Computed values

Q: What does rev-vdW-DF2 give for Ca3W2O3N4 in Cmc21?
A: The ρ is 6.40 g/cc.

Q: What does r²SCAN give for Cu3NbS2Te2 in Cmm2, #35?
A: The enthalpy of formation is -0.54 eV per atom.

Task: estimate the r2SCAN+rVV10 result for I2La2Tl in P-3m1, #164.
Answer: volume per atom 39.1 Å³/atom

Q: What does r²SCAN give for BaLi2Te5Y2Zr in P3m1, #156?
A: The ρ is 5.49 g/cc, the cohesion energy is 4.13 eV per atom and the density of states at the Fermi level is 0.283 per eV per atom.